First-principles data

According to vdW-DF2, CoCp2 adsorbed on bare cubic TaN(100), distorted (coverage 0.65 × 10¹⁴ cm⁻², molecular state) (remark: partly dissociated, with a bond stretched by over 18%; the thin slab distorts; the surface is metastable, as it has a lower form) has a shortest bond from adsorbate Co to surface Ta of 2.46 Å.